First-principles data

tetragonal sodium gallate (NaGaO2) (#122) by HISS (remark: without LO-TO splitting) -> highest zone-center phonon frequency 785 cm⁻¹
orthorhombic CsAuMgTe2 (#67) by hybrid DFT (HSE06) (remark: without LO-TO splitting) -> highest zone-center phonon frequency 281 cm⁻¹
tetragonal In2SeCl4 (#139) by DFT (r2SCAN) (remark: without LO-TO splitting) -> highest zone-center phonon frequency 257 cm⁻¹
Cd5Se3Te2 (Imm2), -0.8% biaxial strain in the (010) plane by bond-order (force field) (remark: without LO-TO splitting) -> highest zone-center phonon frequency 225 cm⁻¹
tetragonal BaSr2InO (#123) by SevenNet-0 (machine-learned potential) (remark: without LO-TO splitting) -> highest zone-center phonon frequency 247 cm⁻¹
orthorhombic SrCaBr4 (#65) by PET-MAD-S 1.6 (machine-learned potential) (remark: without LO-TO splitting) -> highest zone-center phonon frequency 192 cm⁻¹
cubic mercury peroxide (HgO2) (#205), under an applied pressure of 5 GPa by hybrid DFT (HSE06) (remark: without LO-TO splitting) -> highest zone-center phonon frequency 943 cm⁻¹
rhombohedral VMo4 (#166) by HISS (remark: without LO-TO splitting) -> highest zone-center phonon frequency 301 cm⁻¹
tetragonal Y2TiMoO8 (#82) by hybrid DFT (HSE06) (remark: without LO-TO splitting) -> highest zone-center phonon frequency 918 cm⁻¹
V4Ni (C2/m), +1.5% biaxial strain in the (001) plane by DFT (r2SCAN) (remark: without LO-TO splitting) -> highest zone-center phonon frequency 297 cm⁻¹
YCuPb5 (P4/mmm) by DFT (r2SCAN) (remark: without LO-TO splitting) -> highest zone-center phonon frequency 116 cm⁻¹
α-rhombohedral boron, under biaxial strain of +1.2% in the (0001) plane by r2SCAN+D4 (remark: without LO-TO splitting) -> highest zone-center phonon frequency 1185 cm⁻¹
orthorhombic Cd2HgS2Te (#44) by PET-OMAD-S (machine-learned potential) (remark: without LO-TO splitting) -> highest zone-center phonon frequency 261 cm⁻¹
Sn3SeS5 (R3) by rVV10 (remark: without LO-TO splitting) -> highest zone-center phonon frequency 304 cm⁻¹
orthorhombic Sc2SSe2 (#71) by PET-OMat-S+D3(BJ) (machine-learned potential) (remark: without LO-TO splitting) -> highest zone-center phonon frequency 298 cm⁻¹
orthorhombic Y2RuNiZn (#44), under biaxial strain of -1% in the (001) plane by DFT-PBEsol (remark: without LO-TO splitting) -> highest zone-center phonon frequency 216 cm⁻¹
rhombohedral Cd7Se5Te2 (#160) by DFT-PBEsol (remark: without LO-TO splitting) -> highest zone-center phonon frequency 192 cm⁻¹
rhombohedral Sc2In2AlN5 (#166) by DFT (r2SCAN) (remark: without LO-TO splitting) -> highest zone-center phonon frequency 683 cm⁻¹
tetragonal Ti4Fe (#87), under an applied pressure of 6 GPa by DFT (r2SCAN) (remark: without LO-TO splitting) -> highest zone-center phonon frequency 300 cm⁻¹
cubic Zr3MnO (#221), under uniaxial strain of -1% in the [110] direction by hybrid DFT (HSE06) (remark: without LO-TO splitting) -> highest zone-center phonon frequency 521 cm⁻¹
NiCuIn4 (P4/mmm), at 6 GPa by DFT-PBEsol (remark: without LO-TO splitting) -> highest zone-center phonon frequency 223 cm⁻¹
fluorite-type cobalt disilicide, shear strain of +4.5% between the [110] and [001] directions by hybrid DFT (HSE06) (remark: without LO-TO splitting) -> highest zone-center phonon frequency 362 cm⁻¹
trigonal Li2H6PtO6 (#147) by rVV10 (remark: without LO-TO splitting) -> highest zone-center phonon frequency 3400 cm⁻¹
tetragonal RbCaH2F (#123) by r2SCAN+D4 (remark: without LO-TO splitting) -> highest zone-center phonon frequency 1161 cm⁻¹